{"compound": "MoRb4S4", "space_group": "P-43m", "system": "under +2.4% shear between [110] and [001]", "method": "HSE06@PBE", "net magnetization [Bohr magnetons per atom]": 0.22}